Simulation summary

Within r²SCAN, Ba3Y2UO9 (P63/mmc) is found to have a formation energy of -3.42 eV per atom.
Within PBE, Be₅Al₃B₄ (P4̄m2, #115) is found to have a formation energy of -0.02 eV per atom.
LaPd₂Sn₂ (P4/nmm, #129) was studied in r²SCAN, where its formation energy equals -0.86 eV per atom.
Mg2ZnN2 (P63/mmc) was studied in HSE06, where its formation energy equals -0.53 eV per atom.
LaScTeO₆ (P312, #149) was studied in HSE06, where its formation energy equals -2.58 eV per atom.
VB₃O₆ (C2/c, #15) was studied in r²SCAN+U, where its formation energy equals -2.59 eV per atom.
NaEuOs₄P₄ (P4/mmm, #123) was studied in r²SCAN, where its formation energy equals -0.60 eV per atom.
Within r²SCAN+rVV10, HfMo3Mn3 (P-6m2) is found to have a formation energy of 0.02 eV per atom.